## cubic molybdenum [Im-3m], B-F pair (interstitial B and F off-centre on a vacant Mo site), pair at 2.26 Å in a cell of 108 lattice sites, no bridging host atoms, 5 Mo in the first shell of B, 5 in that of F
DFT (r2SCAN) results
remark: not checked against measurements; may include binding to the vacancy beside F; the interaction reaches far, so further shells and periodic images may matter
E_bind (> 0 attractive, < 0 repulsive): 1.971 eV

## NiSi [Pnma], Pt-N pair (Pt on Ni's site and N off-centre on a vacant Ni site), MnP type structure, 96-site supercell, 3.27 Å apart, on lattice sites 2.69 Å apart, sharing 1 host neighbour, N beside 3 Si and 1 Ni
PBEsol on rescaled r2SCAN geometries results
remark: not checked against measurements; may include binding to the vacancy beside N
E_bind (> 0 attractive, < 0 repulsive): -0.100 eV